Computed values

HSE06 predicts that the Nb_Hf–V_O center in monoclinic HfO2 in P2_1/c (charge 0, spin 1/2, on the O site with 4 Hf at a mean 2.20 Å, about C1 symmetry, nucleus: Hf with 7 O at 2.04 to 2.26 Å, 3.32 Å from the atom with the most spin) (remark: hardly checked against measurements for such a metal; the isotropic part lacks core polarization) has a Hf-177 isotropic HFCC of 7.27 MHz and a ¹⁷⁷Hf anisotropic hyperfine parameter b (A∥ = a + 2b) of 0.28 MHz. DD-PBE0 on HSE06 geometries gives La on Hf's site next to W on Hf's site in HfZrO4 in Pc (polar orthorhombic phase, Hf and Zr in alternate (001) planes, charge -2, spin 3/2, about C1 symmetry, nucleus: Hf with 7 O at 2.03 to 2.28 Å, 3.78 Å from the atom with the most spin) (remark: hardly checked against measurements for such a metal; the isotropic part lacks core polarization) a Hf-177 isotropic HFCC of 1.83 MHz and a ¹⁷⁷Hf anisotropic hyperfine parameter b (A∥ = a + 2b) of -0.13 MHz. PBEsol on HSE06 geometries predicts that Sc_Hf in HfSiO4 in I4_1/amd (charge +1, spin 1, about C1 symmetry, nucleus: Hf with 8 O at 2.06 to 2.28 Å, 4.07 Å from the atom with the most spin) (remark: a lower, rearranged state exists; the isotropic part lacks core polarization) has a Hf-177 isotropic HFCC of -6.47 MHz and a ¹⁷⁷Hf anisotropic hyperfine parameter b (A∥ = a + 2b) of -0.24 MHz.